Simulation summary

## Nd5Ga3 in I4/mcm
r²SCAN results
net non-4f magnetic moment: 1.22 μB per formula unit
magnetisation excluding the 4f contribution: 0.063 T
spin polarization P at E_F (%, excl. 4f moments): 6